crystal; system; method; remark; result
the reaction CH3C(O)N* → CH3CO* + N* on Ni(111); -; optB88-vdW//rev-vdW-DF2; the same calculation in rev-vdW-DF2 missed its lab check; Ea from the adsorbed reactant 1.02 eV
H-transfer step from adsorbed CHC to the Ru(10-15) surface, CHC* → C2* + H*; -; r²SCAN+rVV10//rev-vdW-DF2; the same calculation in rev-vdW-DF2 missed its lab check; Ea from the adsorbed reactant 0.70 eV
Ta(NH3)Cl* decomposition to TaCl* and NH3* over the N-terminated (10-11) facet of epsilon-TaN; -; r²SCAN+rVV10//rev-vdW-DF2; the same calculation in rev-vdW-DF2 missed its lab check; Ea from the adsorbed reactant 0.55 eV
ligand detachment step Rh(CH3C(O)CHC(CH2)O)(CH3COCHCOCH3)* → Rh(CH3COCHCOCH3)* + CH3C(O)CHC(CH2)O* on Rh(111); acac: acetylacetonate; r²SCAN+rVV10//rev-vdW-DF2; "the same calculation in rev-vdW-DF2 missed its lab check; DFT didn't follow the whole path; the slab's lower magnetic state isn't used"; Ea from the adsorbed reactant 1.36 eV
the reaction CH3CH2CH* → CH3CH2C* + H* on Si-terminated hexagonal MoSi2(10-11); -; RPBE//rev-vdW-DF2; -; Ea from the adsorbed reactant 0.97 eV
dissociation step *CCHCH(O)CCC → *CCCCHO + *CHC on the (110) facet of Mo; -; RPBE//rev-vdW-DF2; -; Ea from the adsorbed reactant 0.40 eV
Ir(cyclo-C(CH2)CHCHCHCH)* → Ir* + cyclo-C(CH2)CHCHCHCH* on Ir(111); -; rev-vdW-DF2; this method missed its lab check; Ea from the adsorbed reactant 1.01 eV
elementary step Al(CH3CH(CH2)CH3)I2* → AlI2* + CH3CH(CH2)CH3* over γ-TiAl(110) with Al termination; -; r²SCAN+rVV10//rev-vdW-DF2; "the same calculation in rev-vdW-DF2 missed its lab check; only an estimate, as no saddle converged; the slab's lower magnetic state isn't used"; "Ea from the adsorbed reactant 0.24 eV; apparent activation energy relative to the gas-phase reactant -1.84 eV"
reaction Al(CH3)(Cp)* → Al(Cp)* + CH3* on Al-terminated θ-CuAl2(001); -; rev-vdW-DF2; "this method missed its lab check; a bond is so stretched that an adsorbate may be little more than its pieces; the barrier may be far too high, as the path may not begin at the reactant's lowest pose; the path may not begin at the reactant's pose"; Ea from the adsorbed reactant 0.48 eV
the reaction CH3CH(O)CH2NCH2* → CH3CH(O)CH2NCH* + H* on Ni-terminated δ-Ni2Si(100) (axes b < a < c); -; RPBE//rev-vdW-DF2; -; Ea from the adsorbed reactant 0.67 eV
dissociation of adsorbed SiHI2 into SiI2* and H* on Si-terminated Mo3Si(110); -; optB88-vdW//rev-vdW-DF2; the same calculation in rev-vdW-DF2 missed its lab check; Ea from the adsorbed reactant 0.69 eV
the reaction Mo(NH3)Cl5* → Mo(NH3)Cl4* + Cl* on Mo/N-terminated β-Mo2N(001); -; r²SCAN+rVV10//rev-vdW-DF2; "the same calculation in rev-vdW-DF2 missed its lab check; may include the slab's own magnetism; further bonds break past the saddle"; Ea from the adsorbed reactant 0.91 eV